Computed values

CuPt₂Y in I4/mmm by r2SCAN+SOC → average DOS within approximately ±0.2 eV of the Fermi level 0.308 states/eV per atom, mean Fermi speed 6.484 10⁵ m/s